At the PET-OMAD-S (machine-learned potential) level, cubic HfSTe (space group F-43m) (remark: without LO-TO splitting) shows a highest-frequency Γ mode without LO–TO splitting of 303 1/cm.
According to r²SCAN, trigonal ZrSiC2 (space group P3m1) (-4.5% (0001) biaxial strain) has a volume per atom of 13 Å^3/atom.
According to PBE+D3, wurtzite aluminium nitride (+0.75% axial strain in the [11-20] direction) has a strain energy of 0.594 meV/atom and a σ (uniaxial, tension positive) of 2.414 GPa.
At the PBEsol level, cubic BaSr3O4 (space group Pm-3m) shows a calculated density of 5.365 g cm⁻³, an average nearest-neighbour interatomic distance of 2.619 Å, a cell parameter a of 5.237 Å, a mean bond length at the Sr site for 6-fold coordination of 2.619 Å and a mean bond length at the Ba site for 6-fold coordination of 2.619 Å.